- VCo2NiSi5 (space group P3m1), In substituting for Si (site 1 of 5), 1 in 20: r²SCAN DOS near E$_{F}$ (about ±0.4 eV) 0.296 states/eV per atom
- ordered In$_{0.5}$Ga$_{1.5}$NAs (space group Cmm2), oxygen substituting for nitrogen, site fraction 1/8: r²SCAN DOS near E$_{F}$ (about ±0.4 eV) 0.087 states/eV per atom
- AuCoSn$_{6}$ (space group R$\bar{3}$), platinum substituting for gold, site fraction 1/4: SOGGA11 DOS near E$_{F}$ (about ±0.4 eV) 0.571 states/eV per atom
- BiN$_{2}$SnTi$_{4}$ (space group P$\bar{6}$m2): r2SCAN+rVV10 DOS near E$_{F}$ (about ±0.4 eV) 0.560 states/eV per atom
- As$_{2}$Hf$_{6}$V (space group P31m), niobium substituting for hafnium (12-fold site), site fraction 1/18: r²SCAN DOS near E$_{F}$ (about ±0.4 eV) 0.689 states/eV per atom
- ordered Sn$_{0.125}$Si$_{0.875}$ (space group P2$_{1}$/m): optB88-vdW DOS near E$_{F}$ (about ±0.4 eV) 0.125 states/eV per atom
- CuMg$_{3}$Sr (space group P2$_{1}$/m): v2-sregTM DOS near E$_{F}$ (about ±0.4 eV) 0.545 states/eV per atom
- RhAl5 (space group I4/mcm), neutral Al vacancy (2-fold site), 48-atom cell: r2SCAN+SOC DOS near E$_{F}$ (about ±0.4 eV) 0.329 states/eV per atom
- Mg3WN3 (space group Cmcm): vdW-DF3-opt2 DOS near E$_{F}$ (about ±0.4 eV) 0.061 states/eV per atom
- CuGaTa$_{4}$ (space group P4/mcc), neutral tantalum-on-copper antisite defect, supercell of 24 atoms: HSE06 DOS near E$_{F}$ (about ±0.4 eV) 0.496 states/eV per atom
- PdTa$_{3}$ (space group Pm$\bar{3}$n), neutral carbon interstitial defect, supercell of 32 atoms: r²SCAN DOS near E$_{F}$ (about ±0.4 eV) 0.858 states/eV per atom
- SnGeTe3, sheet: HSE06 (remark: doubtful: the average over energy may be far from the value at the Fermi level itself, and can even change the other way) DOS near E$_{F}$ (about ±0.4 eV) 0.329 states/eV per atom
- As$_{2}$BaIrNi (space group I$\bar{4}$m2), neutral nickel vacancy defect, supercell of 25 atoms: r2SCAN+rVV10 DOS near E$_{F}$ (about ±0.4 eV) 0.742 states/eV per atom
- AsRhZr (space group P31m), neutral zirconium vacancy defect, supercell of 27 atoms: r²SCAN (remark: doubtful: the average over energy may be far from the value at the Fermi level itself, and can even change the other way) DOS near E$_{F}$ (about ±0.4 eV) 0.518 states/eV per atom
- AgAu$_{2}$Sn (space group P4/mmm): PBEsol DOS near E$_{F}$ (about ±0.4 eV) 0.289 states/eV per atom
- AgAuCa$_{2}$ (space group Fm$\bar{3}$m): WC DOS near E$_{F}$ (about ±0.4 eV) 0.626 states/eV per atom